Calculated properties

compound; case; functional; remark; defect level above the GaAs VBM for a change of charge from +1 to 0 with atoms frozen in the initial-state geometry [eV]; lattice relaxation energy following the vertical +1 → 0 transition [eV]; defect level above the GaAs VBM for a change of charge from 0 to +1 with atoms frozen in the initial-state geometry [eV]; lattice relaxation energy following the vertical 0 → +1 transition [eV]; mass-weighted displacement ΔQ between charge states +1 and 0 [amu^½ Å]
an As vacancy near the interface of Al2O3 on Ga-terminated GaAs(001); 4.7 Å into the GaAs from interface 1, the upper cation-terminated (001) face of GaAs against Al2O3, at a site bonded to 4 Ga; DFT-HSE06; "one site in one model; a metastable level; this method missed its lab check; includes rebonding"; 1.26; 0.54; 0.27; 0.44; 6.0